Computed values

We ran optB88-vdW on rev-vdW-DF2 geometries on an ordered monolayer of the phosphonic acid C12H27O3P (R-PO(OH)2 → RPO3* + H2, R = dodecyl) on bare (110)-oriented NiAl surface (molecules packed at 4.33 per nm², 1 to a cell) (remark: not checked against measurements) and found that its monolayer formation energy per molecule from the uncoated substrate and the vapor (negative values favorable) is -3.72 eV. When an ordered monolayer of C6H6O (R-OH → RO* + ½ H2, R = phenyl) on bare Ru(0001) (4.54 molecules per nm², 2 per cell) is calculated with BEEF-vdW on rev-vdW-DF2 geometries (remark: not checked against measurements), the monolayer formation energy per molecule from the uncoated substrate and the vapor (negative values favorable) is -0.39 eV and the work function of the bare surface is 5.23 eV. When an ordered monolayer of the carboxylic acid C11H5F17O2 (R-COOH → RCOO* + H*, R = 1H,1H,2H,2H-perfluorodecyl, H* on a surface anion) on bare MgO(100) (3.79 molecules per nm², 2 per cell) is calculated with r2SCAN+rVV10 on rev-vdW-DF2 geometries (remark: not checked against measurements), the monolayer formation energy per molecule from the uncoated substrate and the vapor (negative values favorable) is -2.50 eV. When an ordered monolayer of the amine C18H39N (R-NH2 → RNH2*, R = octadecyl) on adsorbate-free Cu(110) surface (molecules packed at 5.58 per nm², 1 to a cell) is calculated with rev-vdW-DF2 (remark: not checked against measurements; a thicker slab binds a little more weakly), the monolayer formation energy per molecule from the uncoated substrate and the vapor (negative values favorable) is -2.12 eV and the SAM formation energy per area vs the unfunctionalized surface and gas-phase precursor (favorable when negative) is -11.8 eV/nm². When an ordered monolayer of the carboxylic acid C19H38O2 (R-COOH → RCOO* + H*, R = octadecyl, H* on a surface anion) on bare rutile GeO2(110) (4.2 molecules per nm², 3 per cell) is calculated with optB88-vdW on rev-vdW-DF2 geometries (remark: not checked against measurements; sensitive to the slab's thickness), the monolayer formation energy per molecule from the uncoated substrate and the vapor (negative values favorable) is -3.88 eV. We ran BEEF-vdW on rev-vdW-DF2 geometries on an ordered monolayer of the thiol C11H22S (R-SH → RS* + H*, R = undec-10-enyl, H* on a surface anion) on bare (10-10)-oriented AlN surface (molecules packed at 3.24 per nm², 1 to a cell) (remark: not checked against measurements) and found that its monolayer formation energy per molecule from the uncoated substrate and the vapor (negative values favorable) is -3.50 eV. We ran optB88-vdW on rev-vdW-DF2 geometries on an ordered monolayer of the thiol C12H10S (R-SH → RS* + ½ H2, R = biphenyl-4-yl) on adsorbate-free Ni(111) surface (molecules packed at 3.21 per nm², 1 to a cell) (remark: not checked against measurements) and found that its monolayer formation energy per molecule from the uncoated substrate and the vapor (negative values favorable) is -2.59 eV. We ran optB88-vdW on rev-vdW-DF2 geometries on an ordered monolayer of the carboxylic acid C9H18O2 (R-COOH → RCOO* + H*, R = octyl, H* on a surface anion) on pristine α-Al2O3(1-102) (molecules packed at 2.74 per nm², 2 to a cell) (remark: not checked against measurements) and found that its monolayer formation energy per molecule from the uncoated substrate and the vapor (negative values favorable) is -3.83 eV. When an ordered monolayer of the phosphonic acid C6H6F9O3P (R-PO(OH)2 → RPO3H* + H*, R = 1H,1H,2H,2H-perfluorohexyl, H* on a surface anion) on clean (-111) surface of monoclinic ZrO2 (molecules packed at 2.25 per nm², 1 to a cell) is calculated with rev-vdW-DF2 (remark: not checked against measurements; protons moved, so the layer isn't quite the equation's product), the monolayer formation energy per molecule from the uncoated substrate and the vapor (negative values favorable) is -3.82 eV and the SAM formation energy per area vs the unfunctionalized surface and gas-phase precursor (favorable when negative) is -8.6 eV/nm². We ran optB88-vdW on rev-vdW-DF2 geometries on an ordered monolayer of the amine C10H6F17N (R-NH2 → RNH2*, R = 1H,1H,2H,2H-perfluorodecyl) on adsorbate-free rutile-type TiO2(110) (molecules packed at 2.61 per nm², 1 to a cell) (remark: not checked against measurements; sensitive to the slab's thickness) and found that its monolayer formation energy per molecule from the uncoated substrate and the vapor (negative values favorable) is -2.61 eV. When an ordered monolayer of the carboxylic acid C13H26O2 (R-COOH → RCOO* + ½ H2, R = dodecyl) on adsorbate-free Al(111) surface (molecules packed at 3.63 per nm², 1 to a cell) is calculated with optB88-vdW on rev-vdW-DF2 geometries (remark: not checked against measurements; a thicker slab binds a little more weakly), the monolayer formation energy per molecule from the uncoated substrate and the vapor (negative values favorable) is -3.25 eV. When an ordered monolayer of the carboxylic acid C13H23F3O2 (R-COOH → RCOO* + ½ H2, R = 12,12,12-trifluorododecyl) on adsorbate-free Rh(111) surface (molecules packed at 3.22 per nm², 1 to a cell) is calculated with rev-vdW-DF2 (remark: not checked against measurements), the monolayer formation energy per molecule from the uncoated substrate and the vapor (negative values favorable) is -1.75 eV, the SAM formation energy per area vs the unfunctionalized surface and gas-phase precursor (favorable when negative) is -5.6 eV/nm² and the work function of the bare surface is 5.46 eV. We ran optB88-vdW on rev-vdW-DF2 geometries on an ordered monolayer of the amine C8H19N (R-NH2 → RNH2*, R = octyl) on bare wurtzite ZnO(10-10) (4.47 molecules per nm², 3 per cell) (remark: not checked against measurements) and found that its monolayer formation energy per molecule from the uncoated substrate and the vapor (negative values favorable) is -2.21 eV. When an ordered monolayer of the thiol C6H6S (R-SH → RS* + ½ H2, R = phenyl) on adsorbate-free Ir(111) surface (molecules packed at 3.93 per nm², 2 to a cell) is calculated with rev-vdW-DF2 (remark: not checked against measurements; a thicker slab probably binds a little more strongly), the monolayer formation energy per molecule from the uncoated substrate and the vapor (negative values favorable) is -1.94 eV and the SAM formation energy per area vs the unfunctionalized surface and gas-phase precursor (favorable when negative) is -7.6 eV/nm². When an ordered monolayer of the phosphonic acid C18H39O3P (R-PO(OH)2 → RPO3H* + ½ H2, R = octadecyl) on bare WC(0001), ending in W (molecules packed at 4.55 per nm², 1 to a cell) is calculated with r2SCAN+rVV10 on rev-vdW-DF2 geometries (remark: not checked against measurements), the monolayer formation energy per molecule from the uncoated substrate and the vapor (negative values favorable) is -4.49 eV and the work function of the bare surface is 5.15 eV. When an ordered monolayer of the thiol C6H5F9S (R-SH → RS* + ½ H2, R = 1H,1H,2H,2H-perfluorohexyl) on bare Pt(111) (2.5 molecules per nm², 1 per cell) is calculated with BEEF-vdW on rev-vdW-DF2 geometries (remark: not checked against measurements), the monolayer formation energy per molecule from the uncoated substrate and the vapor (negative values favorable) is -1.62 eV and the work function of the bare surface is 5.92 eV. When an ordered monolayer of the alkyne C6H10 (R-C≡CH → RCC* + ½ H2, R = butyl) on adsorbate-free Ag(111) surface (molecules packed at 5.56 per nm², 2 to a cell) is calculated with r2SCAN+rVV10 on rev-vdW-DF2 geometries (remark: not checked against measurements), the monolayer formation energy per molecule from the uncoated substrate and the vapor (negative values favorable) is -0.47 eV and the work function of the bare surface is 4.53 eV. We ran BEEF-vdW on rev-vdW-DF2 geometries on an ordered monolayer of the carboxylic acid C19H38O2 (R-COOH → RCOO* + H*, R = octadecyl, H* on a surface anion) on bare tetragonal SrTiO3(001), TiO2-ended (4.95 molecules per nm², 3 per cell) (remark: not checked against measurements) and found that its monolayer formation energy per molecule from the uncoated substrate and the vapor (negative values favorable) is -2.57 eV. We ran optB88-vdW on rev-vdW-DF2 geometries on an ordered monolayer of the carboxylic acid C13H23F3O2 (R-COOH → RCOO* + H*, R = 12,12,12-trifluorododecyl, H* on a surface anion) on bare (10-10)-oriented GaN surface (molecules packed at 4.06 per nm², 2 to a cell) (remark: not checked against measurements) and found that its monolayer formation energy per molecule from the uncoated substrate and the vapor (negative values favorable) is -4.59 eV. When an ordered monolayer of the carboxylic acid C12H25NO2 (R-COOH → RCOO* + H*, R = 11-aminoundecyl, H* on a surface anion) on adsorbate-free rutile-type SnO2(110) (molecules packed at 4.66 per nm², 2 to a cell) is calculated with rev-vdW-DF2 (remark: not checked against measurements; sensitive to the slab's thickness; not every molecule is bonded to the surface; protons moved, so the layer isn't quite the equation's product), the monolayer formation energy per molecule from the uncoated substrate and the vapor (negative values favorable) is -2.77 eV and the SAM formation energy per area vs the unfunctionalized surface and gas-phase precursor (favorable when negative) is -12.9 eV/nm². When an ordered monolayer of the thiol C6H6S (R-SH → RS* + ½ H2, R = phenyl) on bare Re(0001) (4.36 molecules per nm², 2 per cell) is calculated with optB88-vdW on rev-vdW-DF2 geometries (remark: not checked against measurements), the monolayer formation energy per molecule from the uncoated substrate and the vapor (negative values favorable) is -2.23 eV. We ran optB88-vdW on rev-vdW-DF2 geometries on an ordered monolayer of the silanetriol C12H25F3O3Si (O-H* + R-Si(OH)3 → O-Si(OH)2R* + H2O, R = 12,12,12-trifluorododecyl) on β-Si3N4(0001) surface with 6.0 OH/nm² and 6.0 NH/nm² (molecules packed at 4 per nm², 2 to a cell) (remark: not checked against measurements; the silanes aren't cross-linked; the uncoated surface has a lower, rebuilt form) and found that its monolayer formation energy per molecule from the uncoated substrate and the vapor (negative values favorable) is -1.52 eV. When an ordered monolayer of the alkyne C6H10 (R-C≡CH → RCC* + ½ H2, R = butyl) on bare Ta(110) (5.21 molecules per nm², 2 per cell) is calculated with BEEF-vdW on rev-vdW-DF2 geometries (remark: not checked against measurements), the monolayer formation energy per molecule from the uncoated substrate and the vapor (negative values favorable) is -3.55 eV and the work function of the bare surface is 5.01 eV. When an ordered monolayer of the amine C18H39N (R-NH2 → RNH2*, R = octadecyl) on adsorbate-free Pd(111) surface (molecules packed at 4.36 per nm², 2 to a cell) is calculated with BEEF-vdW on rev-vdW-DF2 geometries (remark: not checked against measurements; r2SCAN+rVV10's magnetism here may be an artefact), the monolayer formation energy per molecule from the uncoated substrate and the vapor (negative values favorable) is -1.64 eV and the work function of the bare surface is 5.47 eV.